Task: estimate the DFT-r2SCAN result for substitutional hydrogen on an oxygen site, H_O, in amorphous indium aluminum zinc oxide (In:Al:Zn = 3:1:2) (Fermi level at Ec, μ referenced to ½E[O2] and ½E[H2]) (remark: a learned potential made the glass; not checked against measurements).
Answer: standard deviation over sites of the formation energy (charge +1) 0.54 eV

Q: What does DFT-HSE06 give for V_O in amorphous In-Si-O (In:Si = 14:1 at. ratio) (Fermi level at the conduction band edge, relative to ½O2) (remark: a learned potential made the glass; not checked against measurements; some of its traps are shallow in r2SCAN, and may ionise in a larger cell)?
A: The standard deviation over sites of the formation energy (charge 0) is 0.65 eV.

Q: What does DFT-HSE06 give for an O vacancy in amorphous InGaZnO4 of low density (5.24 g/cm³) (Fermi level at the conduction band minimum, against ½O2) (remark: a learned potential made the glass; not checked against measurements)?
A: The standard deviation over sites of the formation energy (charge +2) is 0.73 eV.

Task: estimate the DD-PBE0 result for fluorine substituting for oxygen in amorphous Ga2O3 (Fermi level at Ec, μ referenced to ½E[F2] and ½E[O2]) (remark: a learned potential made the glass; not checked against measurements).
Answer: standard deviation over sites of the formation energy (charge +1) 0.34 eV

Task: estimate the HSE06 (relaxed in HSE06) result for V_O in amorphous In-Si-O (In:Si = 5:1 at. ratio) (Fermi level at the conduction band edge, relative to ½O2) (remark: a learned potential made the glass; not checked against measurements).
Answer: standard deviation over sites of the formation energy (charge +2) 0.80 eV

Task: estimate the HSE06 (relaxed in HSE06) result for V_O in amorphous In-Sn-O (In:Sn = 5:1 at. ratio) (Fermi level at the conduction band edge, relative to ½O2) (remark: a learned potential made the glass; not checked against measurements).
Answer: standard deviation over sites of the formation energy (charge +2) 0.67 eV

Q: What does HSE06 (relaxed in HSE06) give for an O vacancy holding one H in amorphous In-La oxide (In:La = 5:1) (Fermi level at Ec, μ referenced to ½E[O2] and ½E[H2]) (remark: a learned potential made the glass; not checked against measurements; some of its traps are shallow in r2SCAN, and may ionise in a larger cell)?
A: The standard deviation over sites of the formation energy (charge -1) is 0.66 eV.

Q: What does DFT-r2SCAN give for chlorine substituting for oxygen in amorphous indium zinc oxide with In:Zn = 2:1 (Fermi level at Ec, μ referenced to ½E[Cl2] and ½E[O2]) (remark: a learned potential made the glass; not checked against measurements; some sites trap no further electrons)?
A: The standard deviation over sites of the formation energy (charge +1) is 0.43 eV.

Task: estimate the DFT-HSE06 result for substitutional hydrogen on an oxygen site, H_O, in amorphous indium tin zinc oxide (In:Sn:Zn = 4:1:1) (Fermi level at Ec, μ referenced to ½E[O2] and ½E[H2]) (remark: a learned potential made the glass; not checked against measurements; some of its traps are shallow in r2SCAN, and may ionise in a larger cell; at some sites another trap is over 1 eV lower).
Answer: standard deviation over sites of the formation energy (charge -1) 0.69 eV

Task: estimate the HSE06 (relaxed in HSE06) result for H in an interstitial position in amorphous In-Ga-Sn-Zn oxide (In:Ga:Sn:Zn = 2:1:1:2) (Fermi level at the conduction band edge, relative to ½H2) (remark: a learned potential made the glass; not checked against measurements).
Answer: standard deviation over sites of the formation energy (charge +1) 0.23 eV and standard deviation over sites of the formation energy (charge -1, counting only the hydride at -1) 0.29 eV